Computed values

amorphous In-Ga-Zn oxide (In:Ga:Zn = 1:1:2), O atom (neighbours Zn at 1.95 Å (which has 5 O), Zn at 1.99 Å (4 O), In at 2.10 Å (5 O), Zn at 2.12 Å (4 O)), defect-free, quenched sample 3, 1 eV broadening, energy scale calibrated to ZnO's measured peak | r²SCAN with half a core hole (remark: not checked against measurements; a learned potential made the glass) | O K-edge σ_abs at peak 1 of 2 1.48 Mb | σ_peak (O K-edge, 2nd of 2 peaks) 0.53 Mb
amorphous InGaZnO₄ quenched at 3 K/ps, O atom (neighbours Ga at 1.90 Å (which has 4 O), Ga at 2.06 Å (5 O), In at 2.17 Å (5 O), In at 2.27 Å (5 O); 3.26 Å from the defect) at an O vacancy (charge +2; the missing O was bonded to 1 In, 1 Ga and 2 Zn; nearest metals Zn at 2.1 Å, Zn at 2.2 Å, Ga at 2.2 Å, In at 2.3 Å and Ga at 2.9 Å), 1 eV broadening, energy scale calibrated to ZnO's measured peak | LAK with a full core hole on r²SCAN geometries (remark: not checked against measurements; a learned potential made the glass) | O K-edge σ_abs at peak 1 of 3 1.04 Mb | σ_peak (O K-edge, 2nd of 3 peaks) 0.88 Mb | σ_abs at the 3rd of 3 O K-edge peaks 0.42 Mb
amorphous In₂O₃ (a-In₂O₃), O atom (neighbours In at 2.04 Å (which has 4 O), In at 2.08 Å (6 O), In at 2.15 Å (5 O); 2.31 Å from the defect) at an O vacancy (charge 0; the missing O was bonded to 4 In; nearest metals In at 1.8 Å, In at 2.0 Å, In at 2.6 Å, In at 3.0 Å and In at 3.7 Å), 1 eV broadening, energy scale calibrated to ZnO's measured peak | r²SCAN with half a core hole (remark: not checked against measurements; a learned potential made the glass; it may ionize in a larger cell) | O K-edge σ_abs at peak 1 of 4 0.91 Mb | σ_peak (O K-edge, 2nd of 4 peaks) 0.88 Mb | σ_abs at the 3rd of 4 O K-edge peaks 0.83 Mb | photoabsorption cross-section σ at O K-edge peak 4 of 4 0.81 Mb
amorphous In-Ga oxide (In:Ga = 3:1), O atom (neighbours In at 2.07 Å (which has 4 O), In at 2.15 Å (6 O), In at 2.20 Å (6 O); 2.83 Å from the defect) at an O vacancy (charge 0; the missing O was bonded to 2 In and 1 Ga; nearest metals Ga at 1.6 Å, In at 2.0 Å, In at 2.2 Å, Ga at 3.0 Å and In at 3.5 Å), 1 eV broadening, energy scale calibrated to ZnO's measured peak | r²SCAN with half a core hole (remark: not checked against measurements; a learned potential made the glass) | O K-edge σ_abs at peak 1 of 4 1.20 Mb | σ_peak (O K-edge, 2nd of 4 peaks) 0.71 Mb | σ_abs at the 3rd of 4 O K-edge peaks 0.58 Mb | photoabsorption cross-section σ at O K-edge peak 4 of 4 0.52 Mb
amorphous indium gallium zinc oxide with an atomic ratio of In:Ga:Zn = 1:3:6, O atom (neighbours Zn at 1.95 Å (which has 4 O), Zn at 1.97 Å (4 O), In at 2.03 Å (6 O)), defect-free, quenched sample 4, 1 eV broadening, energy scale calibrated to ZnO's measured peak | r²SCAN with a full core hole (remark: not checked against measurements; a learned potential made the glass) | O K-edge σ_abs at peak 1 of 4 0.88 Mb | σ_peak (O K-edge, 2nd of 4 peaks) 0.71 Mb | σ_abs at the 3rd of 4 O K-edge peaks 0.64 Mb | photoabsorption cross-section σ at O K-edge peak 4 of 4 0.47 Mb
amorphous Ga₂O₃ (a-Ga₂O₃), O atom (neighbours Ga at 1.86 Å (which has 5 O), Ga at 1.89 Å (4 O), Ga at 1.89 Å (4 O)), defect-free, quenched sample 3, 1 eV broadening, energy scale calibrated to ZnO's measured peak | r²SCAN with a full core hole (remark: not checked against measurements; a learned potential made the glass) | O K-edge σ_abs at peak 1 of 2 1.18 Mb | σ_peak (O K-edge, 2nd of 2 peaks) 1.54 Mb
amorphous indium gallium zinc oxide with an atomic ratio of In:Ga:Zn = 1:1:4, mean spectrum of 8 random O atoms, defect-free, quenched sample 3, 1 eV broadening, energy scale calibrated to ZnO's measured peak | r²SCAN with a full core hole (remark: not checked against measurements; a learned potential made the glass) | peak photoabsorption cross section in the single-peaked O K-edge spectrum 1.04 Mb
amorphous In-Ga-Zn oxide (In:Ga:Zn = 5:1:6), O atom (neighbours Zn at 1.97 Å (which has 4 O), Zn at 2.02 Å (4 O), In at 2.11 Å (5 O), Zn at 2.12 Å (5 O)), defect-free, quenched sample 1, 1 eV broadening, energy scale calibrated to ZnO's measured peak | LAK with a full core hole on r²SCAN geometries (remark: not checked against measurements; a learned potential made the glass) | O K-edge σ_abs at peak 1 of 3 0.98 Mb | σ_peak (O K-edge, 2nd of 3 peaks) 0.83 Mb | σ_abs at the 3rd of 3 O K-edge peaks 0.61 Mb